cubic cadmium selenide (100) covered by fcc silver(100) by r²SCAN+rVV10 => shortest distance across 2.74 Å, interface dipole -0.11 eV